First-principles data

| Compound | Symmetry | Method | Bulk modulus [GPa] |
|---|---|---|---|
| γ-MoC | - | GGA-PBEsol | 373 |
| FeNi7 | Cmmm | EAM (force field) | 170 |